Calculated properties

clean β-Si3N4(0001) surface, Cl atom (bonded to Si of the surface; Cl-surface Si 2.02 Å; one of 3 alike) of the adsorbed product of the step HfCl3* → HfCl2* + Cl* (earlier: HfCl4 dissociates at its bond to Cl), coverage 0.67 per nm² by HSE06 ΔSCF on r2SCAN+rVV10 geometries (remark: not checked against measurements; the surface is metastable, as it has a lower form; the product may have lower forms) -> Cl 2p3/2 BE shift (reference: Cl attached to Hf in HfCl4 vapor) -1.64 eV
hafnon (hafnium(IV) silicate), vacancy–vacancy complex (VO–VO), charge +1, spin 1/2, about C2v symmetry, nucleus: Si with 4 O at 1.62 to 1.65 Å, 5.43 Å from the atom with the most spin, mean of 2 alike by HSE06 hybrid DFT (remark: the isotropic part lacks core polarization) -> ²⁹Si A-tensor principal component of least magnitude -10.9 MHz, middle principal silicon-29 HFC value by magnitude -11.0 MHz, ²⁹Si A-tensor eigenvalue of greatest magnitude -12.4 MHz
SiO2(101) surface in the α-cristobalite phase with a silanol number of 4.9 OH/nm² (single silanols), etch step (*O)3Si(CF3) + HF(g) → (*O)2SiF(CF3) + *OH (HF breaking the Si-O back bond), 1.63 nm² cell by rev-vdW-DF2//r2SCAN+rVV10 (remark: r2SCAN+rVV10 missed its lab check on barriers) -> Ea (from the adsorbed state) 1.36 eV, barrier height relative to the separated reactants 0.90 eV, energy barrier for the reverse reaction 1.23 eV
gas-phase reaction TiMe2 → TiMe + Me by a collision-limit estimate on r2SCAN-D4//PBE0-D3(BJ) (remark: not checked against measurements) -> log10 of an upper bound on the high-pressure rate constant in s⁻¹ at 200 °C -10.6, log10 of an upper bound on the high-pressure rate constant in s⁻¹ at 300 °C -5.9, log10 of an upper bound on the high-pressure rate constant in s⁻¹ at 400 °C -2.6
the Zr adatom on Al-terminated D023 Al3Zr(112), ideal cut, lowest-energy termination by DFT (PBEsol) (remark: the same calculation in r2SCAN missed its lab check on pure metals' adatoms; uses lower magnetic states in which it wasn't relaxed) -> activation energy for migration along [-110] 0.83 eV, sum of formation and migration energies for diffusion along [-110], stoichiometric composition at 300 °C 2.63 eV
clean (110)-oriented RuAl surface, C atom (bonded to H and 2 C, and to 2 Ru of the surface) of intact adsorbed Ru(EtCp)2, coverage 1.00 per nm² by r2SCAN ΔSCF on r2SCAN+rVV10 geometries (remark: not checked against measurements; partly dissociated, with a bond stretched by over 18%; at best metastable, as a reacted form is lower) -> C 1s chemical shift ΔEb against C with H, 2 C and Ru neighbours (the heavy ones at 1.43, 1.43 and 2.18 Å) in Ru(EtCp)2 vapour, corrected by adding the work function of the adsorbate-free substrate -0.54 eV, initial-state part of the C 1s shift (relative to C bonded to H, 2 C and Ru in gaseous Ru(EtCp)2, 1.43, 1.43 and 2.18 Å from its heavy neighbours, after adding the adsorbate-free surface's work function) 2.21 eV, final-state (screening) part of the C 1s shift (relative to C bonded to H, 2 C and Ru in gaseous Ru(EtCp)2, 1.43, 1.43 and 2.18 Å from its heavy neighbours, after adding the adsorbate-free surface's work function) -2.75 eV
bare Ru(0001) slab, O atom (in C4H11OSi; bonded to C and Si) of reacted SiMe3(OEt) (split into C4H11OSi (on Ru) and CH3 (on Ru)), coverage 0.99 per nm² by RPBE ΔSCF on r2SCAN+rVV10 geometries (remark: its lab check passed, but had no case like this; other products may be lower) -> O 1s core-level binding energy relative to EF (calibrated against one experimental peak) 531.26 eV
F/Ge(100), coverage 1.6 F nm⁻², adsorbed on the clean p(2×2) buckled-dimer reconstruction, 1.28 nm² cell by HSE06//r2SCAN+rVV10 (remark: r2SCAN+rVV10 missed its lab check on level shifts) -> change in vacuum level on surface modification, aligned to the potential in the slab interior 0.61 eV